Computed values

Crystal & Symmetry & System & Method & Result & measured \\
\hline
tetragonal AlB2N2P & I-4m2, #119 & (001) plane strained biaxially by -1.2% & DFT (LDA) & electron effective mass 0.32 mₑ & - \\
Cu2Al3 & P-3m1 & - & DFT-PBEsol & ρ_calc 4.769 g cm⁻³; average nearest-neighbor distance ⟨d_NN⟩ 2.456 angstrom; cell parameter a 4.097 angstrom; cell parameter along the c axis 4.984 angstrom; Cu-site bond length averaged over the 11 nearest neighbours 2.604 angstrom & a = 4.106, c = 5.094 Å (τ3) \\
hexagonal Zr2TaHfN4 & P-6m2, #187 & - & DFT-r2SCAN & mean atomic volume 11.5 Å3/atom & - \\
rhombohedral AgInSe2 (silver indium selenide) & R-3m, #166 & - & DFT-PBEsol & Debye temperature from elastic constants 197.0 K & AgInSe2 (chalcopyrite, I-42d): Debye temperature 138 K (single crystal) \\
Heusler TiCu2In & Fm-3m, #225 & - & DFT-PBEsol & bulk modulus 139 GPa & - \\
C54 NbSi2 & Fddd & - & DFT-PBEsol & ρ_calc 5.719 g cm⁻³; average nearest-neighbor distance ⟨d_NN⟩ 2.545 angstrom; cell parameter a 4.774 angstrom; b-axis length 8.384 angstrom; cell parameter along the c axis 8.653 angstrom; Nb-site bond length averaged over the 10 nearest neighbours 2.705 angstrom & NbSi2 (C40, P6222): density 5.66 g/cm³ \\
trigonal BeZnS2 & P3m1, #156 & - & GLLB-SC & electron effective mass 0.53 mₑ & - \\
anti-CdI2-type silver subfluoride & - & uniaxial strain ε = -1% along [1-100] & DFT-PBEsol & minimum optical phonon frequency ω_min at the Γ point (imaginary modes negative) 78.72 cm⁻¹; dimensionless electron–phonon coupling λ_el-ph 0.268; mean free path l_e of conduction electrons at room temperature 17.22 nm & - \\